First-principles data

* Au4Li (R-3m): PET-MAD-S 1.6 (machine-learned potential) Voigt–Reuss–Hill shear modulus 23.20 GPa, E_Hill 64.71 GPa, elastic stiffness coefficient c11 161.1 GPa, elastic stiffness coefficient c12 103.0 GPa, elastic stiffness coefficient c13 71.61 GPa, elastic stiffness coefficient c33 127.1 GPa
* ordered InTe0.5Se0.25S0.25 (P3m1): PET-OMat-S+D3(BJ) (machine-learned potential) Voigt–Reuss–Hill shear modulus 12.98 GPa, E_Hill 33.59 GPa, elastic stiffness coefficient c11 57.59 GPa, elastic stiffness coefficient c12 22.34 GPa, elastic stiffness coefficient c13 14.11 GPa, elastic stiffness coefficient c33 36.80 GPa
* Sr2GaVO6 (P4/mmm): PET-OMat-S (machine-learned potential) Voigt–Reuss–Hill shear modulus 89.01 GPa, E_Hill 222.6 GPa, elastic stiffness coefficient c11 264.8 GPa, elastic stiffness coefficient c12 105.2 GPa, elastic stiffness coefficient c13 95.37 GPa, elastic stiffness coefficient c33 223.3 GPa
* ordered Sn0.5Ge0.5C3 (P-42m): GFN1-xTB (tight binding) Voigt–Reuss–Hill shear modulus 162.9 GPa, E_Hill 409.2 GPa, elastic stiffness coefficient c11 402.6 GPa, elastic stiffness coefficient c12 225.6 GPa, elastic stiffness coefficient c13 183.9 GPa
* YGaInN3 (P3m1): GGA-PBEsol Voigt–Reuss–Hill shear modulus 67.89 GPa, E_Hill 181.2 GPa, elastic stiffness coefficient c11 296.9 GPa, elastic stiffness coefficient c12 156.0 GPa, elastic stiffness coefficient c13 97.41 GPa
* VTiC2 (P4/mmm): PET-MAD-S 1.6 (machine-learned potential) Voigt–Reuss–Hill shear modulus 168.3 GPa, E_Hill 403.3 GPa, elastic stiffness coefficient c11 443.6 GPa, elastic stiffness coefficient c12 150.0 GPa, elastic stiffness coefficient c13 77.46 GPa, elastic stiffness coefficient c33 505.0 GPa
* NaCuSe (P4/nmm): PET-OMat-S (machine-learned potential) Voigt–Reuss–Hill shear modulus 19.94 GPa, E_Hill 51.55 GPa, elastic stiffness coefficient c11 84.05 GPa, elastic stiffness coefficient c12 17.27 GPa, elastic stiffness coefficient c13 27.48 GPa, elastic stiffness coefficient c33 61.46 GPa
* AgAu7 (Fm-3m): PET-OMat-S (machine-learned potential) Voigt–Reuss–Hill shear modulus 10.30 GPa, E_Hill 30.09 GPa, elastic stiffness coefficient c11 134.2 GPa, elastic stiffness coefficient c12 123.6 GPa, elastic stiffness coefficient c44 15.97 GPa, Poisson's ratio (Hill) 0.461
* Fe2Co3Ni3 (P-4m2): PET-OMat-S (machine-learned potential) Voigt–Reuss–Hill shear modulus 87.08 GPa, E_Hill 224.1 GPa, elastic stiffness coefficient c11 235.6 GPa, elastic stiffness coefficient c12 135.5 GPa, elastic stiffness coefficient c13 149.3 GPa, elastic stiffness coefficient c33 237.7 GPa
* ordered GaTe0.5Se0.5 (P-6m2): PET-OMAD-S+D3(BJ) (machine-learned potential) Voigt–Reuss–Hill shear modulus 20.64 GPa, E_Hill 52.22 GPa, elastic stiffness coefficient c11 83.47 GPa, elastic stiffness coefficient c12 25.56 GPa, elastic stiffness coefficient c13 15.94 GPa, elastic stiffness coefficient c33 58.75 GPa
* Re2MoO9 (Cmmm): PET-OMat-S (machine-learned potential) Voigt–Reuss–Hill shear modulus 103.0 GPa, E_Hill 248.0 GPa
* zinc-blende Si0.5Ge0.5: r²SCAN Voigt–Reuss–Hill shear modulus 63.02 GPa, E_Hill 152.0 GPa, relative energy vs. the P-6m2 polymorph -0.13 meV per atom, Poisson's ratio (Hill) 0.206, empirical Vickers hardness estimate 9.516 GPa
* Pb2CdTe3 (P-3m1): RPBE Voigt–Reuss–Hill shear modulus 18.39 GPa, E_Hill 47.49 GPa, elastic stiffness coefficient c11 60.75 GPa, elastic stiffness coefficient c12 26.45 GPa, elastic stiffness coefficient c13 28.01 GPa
* ordered Ga0.625Al0.375As0.25Sb0.75 (Pm): PET-OMat-S+D3(BJ) (machine-learned potential) Voigt–Reuss–Hill shear modulus 29.62 GPa, E_Hill 75.21 GPa
* TiMo2NbSi4 (Pmm2): PET-MAD-S 1.6 (machine-learned potential) Voigt–Reuss–Hill shear modulus 74.16 GPa, E_Hill 193.8 GPa, Poisson's ratio (Hill) 0.306, isotropic aggregate VP 6.550 km s⁻¹, polycrystalline transverse sound velocity 3.460 km s⁻¹, θD^el 467.9 K
* ZnGeN2 (R3m): SevenNet-0 (machine-learned potential) Voigt–Reuss–Hill shear modulus 66.13 GPa, E_Hill 173.8 GPa, elastic stiffness coefficient c11 259.5 GPa, elastic stiffness coefficient c12 116.2 GPa, elastic stiffness coefficient c13 88.61 GPa, elastic stiffness coefficient c33 296.3 GPa
* CuPt-ordered GaP0.5As0.5: GFN1-xTB (tight binding) Voigt–Reuss–Hill shear modulus 34.34 GPa, E_Hill 87.18 GPa, elastic stiffness coefficient c11 115.0 GPa, elastic stiffness coefficient c12 41.29 GPa, elastic stiffness coefficient c13 33.23 GPa, elastic stiffness coefficient c33 121.2 GPa
* In2Ge4O11 (P-1): MACE-MPA-0+D3(BJ) (machine-learned potential) Voigt–Reuss–Hill shear modulus 23.46 GPa, E_Hill 59.39 GPa, Poisson's ratio (Hill) 0.266
* PbGe4SiN8 (C2/m): PET-OMat-S (machine-learned potential) Voigt–Reuss–Hill shear modulus 131.2 GPa, E_Hill 317.2 GPa
* wurtzite InAs (P63mc): PET-OMAD-S+D3(BJ) (machine-learned potential) Voigt–Reuss–Hill shear modulus 23.83 GPa, E_Hill 62.94 GPa, elastic stiffness coefficient c11 92.29 GPa, elastic stiffness coefficient c12 47.75 GPa, elastic stiffness coefficient c13 35.16 GPa, elastic stiffness coefficient c33 105.9 GPa; vs experiment: InAs (F-43m): shear modulus = 28 GPa, Young's modulus = 74 GPa
* hcp Au (P63/mmc): EAM (force field) Voigt–Reuss–Hill shear modulus 29.58 GPa, E_Hill 83.85 GPa, energy relative to the face-centred cubic (fcc) structure 9.53 meV per atom, Poisson's ratio (Hill) 0.417, isotropic aggregate VP 3.274 km s⁻¹, polycrystalline transverse sound velocity 1.233 km s⁻¹; vs experiment: Au (Fm-3m): transverse speed of sound = 1220 m/s; Au (fcc, Fm-3m): shear modulus = 28 GPa (293 K), Young's modulus = 80 GPa (293 K), Poisson's ratio = 0.44; Au (phase not stated): longitudinal speed of sound = 3.24 km/s (plate (bulk) velocity)
* Zn2SSe (R3m): PBE+D3 Voigt–Reuss–Hill shear modulus 24.26 GPa, E_Hill 65.01 GPa, elastic stiffness coefficient c11 110.9 GPa, elastic stiffness coefficient c12 51.36 GPa, elastic stiffness coefficient c13 42.53 GPa
* alpha-WO3 (P4/nmm): BLYP Voigt–Reuss–Hill shear modulus 82.97 GPa, E_Hill 206.3 GPa, elastic stiffness coefficient c11 317.7 GPa, elastic stiffness coefficient c12 178.2 GPa, elastic stiffness coefficient c13 75.01 GPa
* RbNbO3 (Pm-3m), on the lattice of KNbO3: MACE-MPA-0 (machine-learned potential) Voigt–Reuss–Hill shear modulus 114.9 GPa, E_Hill 286.1 GPa, elastic stiffness coefficient c11 375.4 GPa, elastic stiffness coefficient c12 92.95 GPa, elastic stiffness coefficient c44 100.0 GPa, Poisson's ratio (Hill) 0.245